With vdW-DF2, we obtain for NbAlPb<sub>2</sub>O<sub>6</sub> [Fm-3m] (with the lattice vectors of Ba<sub>2</sub>AlNbO<sub>6</sub>) a calculated lowest direct band-gap energy E<sub>dir</sub> of 2.774 eV.
With HSE06, we obtain for ZnLiNaSe2 [No. 156] a formation enthalpy of -1.14 eV atom⁻¹.
With PBEsol, we obtain for HgAg<sub>2</sub>SiOTe<sub>3</sub> [Cm] (remark: doubtful: the gap is so narrow that the bands may be inverted) an electron effective mass of 0.11 m₀.
With r2SCAN+rVV10, we obtain for Fe<sub>2</sub>MnSi<sub>3</sub> [Cmmm] a formation enthalpy of -0.20 eV atom⁻¹.
Calculations on ZrPt6Ag [P4/mmm] (-2.4% biaxial strain in the (001) plane) with EAM (force field) yield a strain energy of 6.946 meV/atom and a mean in-plane stress (negative in compression) of -3.094 GPa.
With HSE06, we obtain for HfGeO4 [C2/m] (on the lattice of TiGeO4) a calculated lowest direct band-gap energy E<sub>dir</sub> of 5.973 eV and a median energy of optical excitations of 12.37 eV.
With LDA, we obtain for LaMg<sub>2</sub>Lu [Fm-3m] a density of states N(E) averaged over approximately E<sub>F</sub> ± 0.2 eV of 1.044 states/eV per atom and a mean Fermi velocity ⟨v<sub>F</sub>⟩ of 3.176 10⁵ m/s.
Calculations on AgLa<sub>2</sub>P<sub>2</sub>O [C2/m] with r2SCAN (remark: doubtful: it includes the strain energy of another functional's geometry) yield a formation enthalpy of -1.90 eV atom⁻¹.
Calculations on Al<sub>2</sub>FeTa<sub>6</sub> [P-62m] with SOGGA yield a formation enthalpy of -0.16 eV atom⁻¹.
With PBEsol, we obtain for CoAuCu3In [P3m1] (on the lattice of PdAuCu3In) a net magnetization of 0.24 μ_B/atom.
With LDA, we obtain for Al<sub>2</sub>Co<sub>3</sub> [P4/mmm] ((001) biaxial strain, ε = +0.5%) a density of states N(E) averaged over approximately E<sub>F</sub> ± 0.2 eV of 0.727 states/eV per atom, a spin polarization near the Fermi level of -36.85 % and a maximum local spin moment of 1.741 Bohr magnetons.
With PBEsol, we obtain for Ca<sub>2</sub>SbI [P3m1] (remark: without LO-TO splitting) an ω<sub>max</sub>(Γ) of 212 1/cm.